First-principles data

LiNbO3-type MgTiO3, nitrogen at the oxygen position / r²SCAN with HSE06 band edges / PL FWHM (300 K, electron capture, initial charge 0) 0.67 eV
GaVO4 in No. 12, chlorine at the oxygen position, site 4i at 0.14 0 1.0 / r²SCAN with HSE06 band edges (remark: further charges may be stable) / PL band width W(300 K) for hole capture by the 0 state 0.52 eV
SrLaAgSe2S in No. 63, zirconium at the lanthanum position / r²SCAN+rVV10 with HSE06 band edges (remark: further charges may be stable) / PL band width W(300 K) for hole capture by the 0 state 0.34 eV
Ca2SiS4 in No. 62, interstitial sulfur / r²SCAN with HSE06 band edges / PL band width W(300 K) for hole capture by the -2 state 0.47 eV
ZrO2 in Pca21, O vacancy, site 4a at 0.13 0.43 0.36 / HSE06 (remark: further charges may be stable) / PL band width W(300 K) for hole capture by the +1 state 0.64 eV
AgGaSiSe4 in No. 82, tin at the gallium position / r²SCAN+rVV10 with HSE06 band edges / PL band width W(300 K) for hole capture by the 0 state 0.38 eV
BaSr2MgSi2O8 in No. 164, cobalt at the magnesium position / r²SCAN with HSE06 band edges (remark: further charges may be stable) / PL band width W(300 K) for hole capture by the -1 state 0.70 eV
chalcopyrite InGaP2, indium vacancy / r²SCAN with HSE06 band edges / PL band width W(300 K) for hole capture by the -3 state 0.22 eV
orthorhombic Y2W3O12, niobium at the tungsten position, site 8d at 0.14 0.11 0.38 / r²SCAN with HSE06 band edges (remark: further charges may be stable) / PL FWHM (300 K, electron capture, initial charge 0) 0.63 eV
Li4UO5 in No. 87, fluorine at the oxygen position, site 8h at 0.09 0.71 0 / r²SCAN with HSE06 band edges / PL band width W(300 K) for hole capture by the 0 state 0.66 eV
trigonal LiNbO3, carbon at the oxygen position / r²SCAN with HSE06 band edges (remark: further charges may be stable) / PL band width W(300 K) for hole capture by the -2 state 0.66 eV
luzonite-type Ga3AlAs4, arsenic on the gallium site / HSE06 (remark: further charges may be stable) / PL band width W(300 K) for hole capture by the 0 state 0.20 eV
CaMg3SiN4 in I41/a, P on Si's site / r²SCAN with HSE06 band edges / PL band width W(300 K) for hole capture by the 0 state 0.65 eV
Au2O(SeO3)2 in No. 32, chlorine at the oxygen position, site 2a at 0 0 0.69 / r²SCAN+rVV10 with HSE06 band edges / PL band width W(300 K) for hole capture by the 0 state 0.41 eV
K3(CO3)F in No. 167, fluorine vacancy / r²SCAN with HSE06 band edges / PL band width W(300 K) for hole capture by the 0 state 0.58 eV
ScVO2(SeO3)2 in No. 14, scandium on the vanadium site / r²SCAN with HSE06 band edges (remark: further charges may be stable) / PL band width W(300 K) for hole capture by the -2 state 0.58 eV